Computed values

[r²SCAN] 4H-silicon carbide, complex formed by a Cl substitutional on C and O in an interstitial position, 4H polytype, charge +3, on the C site with 4 Si at 1.88 to 1.90 Å (remark: such values missed their lab check): ΔE_B(C 1s) w.r.t. perfect bulk (initial-state approx., 1 atom, 2.8 Å from defect center) = 1.54 eV, ΔE_B(Si 2p) w.r.t. perfect bulk (initial-state approx., 1 atom, 2.9 Å from defect center) = 0.96 eV, ΔE_B(Si 2p) w.r.t. perfect bulk (initial-state approx., 1 atom, 3.1 Å from defect center) = 1.15 eV, ΔE_B(C 1s) w.r.t. perfect bulk (initial-state approx., 1 atom, 3.1 Å from defect center) = 1.43 eV, ΔE_B(C 1s) w.r.t. perfect bulk (initial-state approx., 1 atom, 3.2 Å from defect center) = 1.37 eV, ΔE_B(Si 2p) w.r.t. perfect bulk (initial-state approx., 1 atom, 3.4 Å from defect center) = 1.96 eV
[r²SCAN] cubic diamond (carbon), complex formed by a substitutional O dopant and a substitutional S dopant, charge +2 (remark: such values missed their lab check; one k-point can split like atoms by about 0.3 eV): ΔE_B(C 1s) relative to the perfect crystal (initial state, mean of 3 atoms 1.9 Å from the defect centre) = 3.55 eV, ΔE_B(C 1s) relative to the perfect crystal (initial state, mean of 3 atoms 2.3 Å from the defect centre) = 2.28 eV, ΔE_B(C 1s) relative to the perfect crystal (initial state, mean of 2 atoms 2.6 Å from the defect centre) = 1.93 eV, ΔE_B(C 1s) relative to the perfect crystal (initial state, mean of 3 atoms 3.1 Å from the defect centre) = 1.44 eV, initial-state C 1s core-level binding energy shift relative to the pristine crystal, averaged over 3 atoms at 3.5 Å from the defect center (lower value of 2 inequivalent site types at that distance) = 1.32 eV, initial-state C 1s core-level binding energy shift relative to the pristine crystal, averaged over 2 atoms at 3.5 Å from the defect center (higher value of 2 inequivalent site types at that distance) = 1.47 eV